Simulation summary

With DFT (r2SCAN), we obtain for rhombohedral Mg12Zn6Ga (R-3) a V/N of 19 A^3/atom.